First-principles data

Substitutional Ir on the Si site in cubic nickel(II) orthosilicate (Ni$_2$SiO$_4$) (space group No. 227) (1 out of 4) was studied in DFT-PBEsol (remark: doubtful), where its substitution energy equals 7.79 eV.
Within PBEsol+SOC, orthorhombic RhTa (space group No. 51) is found to have a lowest optical-branch frequency at the BZ center (negative for an imaginary mode) of 46.76 cm^-1.
tetragonal BiMgCa (100) (space group No. 139) (4.5 Å thick film) was studied in DFT-r2SCAN, where its surface energy σ equals 0.69 J m⁻².
A neutral Ti antisite on the Hf site in tetragonal Ti$_2$HfN$_3$ (space group No. 129) (simulation box of 48 atoms) was studied in r2SCAN+SOC, where its mean density of states in a window of roughly ±0.4 eV centred on E$_F$ equals 0.395 states/eV per atom.
hexagonal In$_3$CuCa$_3$Si$_2$ (10-10) (space group No. 189) (12.5 Å thick film) was studied in DFT-HSE06, where its calculated E$_g$ equals 0.00 eV.
Within DFT-HSE06, trigonal potassium hexahydridosilicate (11-20) (5.3 Å thick film) is found to have an E$_{vac}$ − E$_{CBM}$ of 1.80 eV.
Cd substituting for Au in Ba3Au2Zn2As4 (space group P-3m1) (1 in 6) was studied in DFT-r2SCAN, where its cell length a equals 4.498 Å, its unit cell dimension c equals 16.68 Å, its mean dopant–neighbour distance over the 3 closest atoms equals 2.625 Å and its lattice volume change on a per-atom basis equals 0.904 %.
rhombohedral GaPtCoTi (space group No. 160) was studied in MGGAC (remark: doubtful: the average over energy may be far from the value at the Fermi level itself, and can even change the other way), where its mean density of states in a window of roughly ±0.4 eV centred on E$_F$ equals 0.224 states/eV per atom.
Within HSE06@PBE, monoclinic SiGe$_2$N$_4$ (010) (space group No. 11) (6.0 Å thick film) is found to have a calculated lowest direct band-gap energy E$_{dir}$ of 2.675 eV.
Within DFT-r2SCAN, the (010) surface of MoInO4 (space group Cmmm) (13.6 Å film) is found to have a vacuum work function of 4.93 eV.
Substitutional Cu on the Ni site in delta-Ni$_2$Al$_3$ (space group No. 164) (1 out of 18) was studied in DFT-PBEsol, where its substitution energy equals 0.81 eV.
Within DFT-PBEsol, a thin film exposing the (10-10) face of PdCrP (about 11 Å thick, with tungsten in place of the outermost chromium) is found to have a total magnetic moment per atom of 0.56 μB/atom.
Within PBEsol+SOC, a thin film exposing the (111) face of Pt$_3$Co (about 11 Å thick, with titanium in place of the outermost cobalt) is found to have a calculated E$_g$ of 0.00 eV.
tetragonal InFeMn$_2$N (space group No. 123) was studied in DFT-r2SCAN, where its cell length a equals 4.118 Å and its unit cell dimension c equals 3.804 Å.
Within DFT-HSE06, Hg2Zn4STe5 (space group Cm) is found to have a calculated widest gap in the density of states around E$_F$ of 1.078 eV and a calculated gap between the highest occupied and lowest unoccupied levels of 1.078 eV.
Al2V2O7 (space group C2/c) was studied in DFT-HSE06, where its calculated E$_g$ equals 2.44 eV.
Within HISS, tetragonal Zr$_3$GeO$_8$ (space group No. 121) is found to have a calculated widest gap in the density of states around E$_F$ of 6.655 eV and a calculated gap between the highest occupied and lowest unoccupied levels of 6.655 eV.
monoclinic Al$_{15}$AgNi$_2$Ti$_3$ (space group No. 8) was studied in r2SCAN+rVV10, where its mean density of states in a window of roughly ±0.4 eV centred on E$_F$ equals 0.469 states/eV per atom and its ΔE$_{mix}$ vs. R3m TiNiAl$_5$ and R3m TiAgAl$_5$ equals 11.43 meV atom⁻¹.
NaInP (space group C2/m) was studied in AM05, where its calculated widest gap in the density of states around E$_F$ equals 0.509 eV and its calculated gap between the highest occupied and lowest unoccupied levels equals 0.509 eV.
The (010) surface of Ga5P4Sb (space group Cm) (3.9 Å film) was studied in HSE12, where its ionisation energy equals 5.99 eV.
Substitutional P on the Se site in orthorhombic Fe$_2$SrOSe$_2$ (space group No. 59) (1 out of 8) was studied in DFT-HSE06 (remark: not the ground state), where its substitution energy equals 1.68 eV.
The (110) surface of TiW (space group Cmme) (3.9 Å film) was studied in BEEF-vdW, where its mean density of states in a window of roughly ±0.2 eV centred on E$_F$ equals 1.829 states/eV per atom.
Si substituting for As in AsSBr (space group P21/m) (1 in 8) was studied in rVV10, where its substitution energy equals 0.15 eV.
Within DFT-r2SCAN, tetragonal SnInMg$_{14}$ (space group No. 123) is found to have a mean density of states in a window of roughly ±0.4 eV centred on E$_F$ of 0.386 states/eV per atom.